Computed values

Ca8Ga12O25(O2) (R3m) by DFT-HSE06 => calculated band gap 4.46 eV
Zr₃Pb₂C₂ (P3̄m1) by DFT-r2SCAN => volume 18.9 Å³/atom
CaBeI4 (P21/c), (011) surface by r2SCAN+rVV10 => surface energy 0.16 J/m2
RhBO₃ (R3̄c) by B3LYP => formation energy -1.86 eV/atom
Sc3WRe5 (Imma), (001) surface by DFT-r2SCAN => surface energy 2.98 J/m2
YPaAs₂ (P4/nmm) by DFT-r2SCAN => volume 24.4 Å³/atom
BiSn₅Se₆ (Amm2) by rev-vdW-DF2 => magnetic moment 0.00 μB/atom
Ta5In2C4 (P-3m1), no spin by DFT-r2SCAN => density 12.80 g/cm³, cohesive energy 7.31 eV/atom, states at Fermi level 0.534 per eV per atom